{"compound": "tetragonal Cd₂SeTe", "space_group": "P4/nmm, No. 129", "system": "+1.5% axial strain in the [100] direction", "method": "PBEsol", "average volume per atom [A^3/atom]": 25}
{"compound": "UNi2P2", "space_group": "I4/mmm", "system": "+0.75% uniaxial strain along [110]", "method": "PBEsol", "average volume per atom [A^3/atom]": 14}
{"compound": "monoclinic Ta₈NbV₅", "space_group": "Pm, No. 6", "system": "-3% axial strain in the [100] direction", "method": "MACE-MPA-0 (machine-learned potential)", "average volume per atom [A^3/atom]": 16}
{"compound": "tetragonal Fr₂AsOF₅", "space_group": "I4mm, No. 107", "system": "-0.8% axial strain in the [110] direction", "method": "PBEsol", "average volume per atom [A^3/atom]": 21}
{"compound": "tetragonal Sc₂TiZnN", "space_group": "P4/mmm, No. 123", "system": "-3% axial strain in the [001] direction", "method": "r²SCAN", "average volume per atom [A^3/atom]": 16}
{"compound": "trigonal TaTi₂SiC₄", "space_group": "P3m1, No. 156", "method": "HSE06", "average volume per atom [A^3/atom]": 13}
{"compound": "tetragonal In₂AlSe₄", "space_group": "P4̄2c, No. 112", "method": "PET-OMat-S (machine-learned potential)", "average volume per atom [A^3/atom]": 30}
{"compound": "orthorhombic Sr₄AgCu₃", "space_group": "Pmm2, No. 25", "system": "-1% axial strain in the [100] direction", "method": "r²SCAN", "average volume per atom [A^3/atom]": 29}
{"compound": "tetragonal TiCr₅Al₂", "space_group": "P4̄m2, No. 115", "method": "r²SCAN", "average volume per atom [A^3/atom]": 12}
{"compound": "orthorhombic YAgAl", "space_group": "Pnma, No. 62", "method": "HSE12s", "average volume per atom [A^3/atom]": 22}
{"compound": "tetragonal Hf₂CrZn", "space_group": "P4/mmm, No. 123", "method": "MS-PBEl", "average volume per atom [A^3/atom]": 17}
{"compound": "TlGeS3", "space_group": "P-31m", "method": "HSE06+D3(BJ)", "average volume per atom [A^3/atom]": 22}
{"compound": "tetragonal Pt₅CuP", "space_group": "P4/mmm, No. 123", "method": "vdW-DF-C09", "average volume per atom [A^3/atom]": 15}
{"compound": "orthorhombic In₃AlP₂Sb₂", "space_group": "Amm2, No. 38", "method": "PBEsol", "average volume per atom [A^3/atom]": 28}
{"compound": "rhombohedral In₃BSb₄", "space_group": "R3̄m, No. 166", "system": "P = 6 GPa", "method": "PET-OMat-S (machine-learned potential)", "average volume per atom [A^3/atom]": 23}
{"compound": "tetragonal Ge₇Si", "space_group": "P4̄m2, No. 115", "method": "SevenNet-0 (machine-learned potential)", "average volume per atom [A^3/atom]": 23}